Calculated properties

| Formula | Symmetry | System | Theory | Distance from the Ar atom to its nearest neighbour, O (charge 0) [Å] |
|---|---|---|---|---|
| tetragonal Zn2SnO4 | P4_122, tetragonal | argon in an interstitial position | DFT-HSE06 | 2.31 |